Calculations on the gas-phase ligand exchange Sc(Me-amd)Cp2 + AlH3 → ScHCp2 + AlH2(Me-amd) (Me-amd: N,N'-dimethylacetamidinate) with collision-limit rate theory on PBE0-D3(BJ)//ωB97X-D3(BJ) (remark: not checked against measurements; no saddle was found, and the real rate may be far lower; one step's saddle wasn't found in DFT; the pair may be trapped as a complex) yield an upper limit to log₁₀ k at 100 °C (high-pressure limit, k in cm³ molecule⁻¹ s⁻¹) of -9.4, an upper limit to log₁₀ k at 200 °C (high-pressure limit, k in cm³ molecule⁻¹ s⁻¹) of -9.4, an upper limit to log₁₀ k at 300 °C (high-pressure limit, k in cm³ molecule⁻¹ s⁻¹) of -9.3 and an upper limit to log₁₀ k at 400 °C (high-pressure limit, k in cm³ molecule⁻¹ s⁻¹) of -9.3.
With HSE06-D3//r²SCAN+rVV10, we obtain for O₂ adsorbed on low-cristobalite SiO₂(101) with a surface OCH₃ density of 4.9 nm⁻² (associative (non-dissociative) adsorption at 0.61 nm⁻²) (remark: not checked against measurements; at best metastable, as a reacted form is lower in r2SCAN+rVV10) an Ead (negative values indicate attraction to the surface) of -0.06 eV.
Calculations on the third transition state in the aqueous cleavage of the Si-O bond of Si(OH)2F-OSiH3 (a cluster model of SiO2) by OH⁻ (6 further explicit waters, etchant at 1 mol/L, associative path; at this point: 2 H transfers) with B3LYP-D4/C-PCM yield a Si–O distance to the leaving group of 1.662 Å and an absolute value of the imaginary frequency of 941 cm⁻¹.
Calculations on a nitrogen dopant on an oxygen site next to a silicon dopant on an aluminum site (N_O–Si_Al) in corundum (aluminum(III) oxide) (charge -1, spin 1/2, about C1 symmetry, nucleus: Si with 1 N at 1.68 Å and 2 O at 1.76 to 1.77 Å, part of the defect and with the most spin) with PBEsol on HSE06 geometries (remark: this charge is never the stable one; the isotropic part lacks core polarization) yield a ²⁹Si isotropic hf coupling (Axx + Ayy + Azz)/3 of -1894 MHz and an A_dip(²⁹Si) (A∥ = A_iso + 2A_dip) of -48.9 MHz.